First-principles data

Na₂WTcO₆ (space group Fm3̄m, #225) by r²SCAN+U => maximum on-site magnetic moment 1.36 μ_B, μ0M 0.00 T, absolute value of the spin polarization at EF 0.0 %, lowest energy among non-FM spin configurations, referenced to FM -215 meV per magnetic atom
VFe₄Zn₃C (space group P4/mmm, #123) by DFT (PBE) => maximum on-site magnetic moment 1.83 μ_B, μ0M 0.00 T, absolute value of the spin polarization at EF 0.0 %, lowest energy among non-FM spin configurations, referenced to FM -26 meV per magnetic atom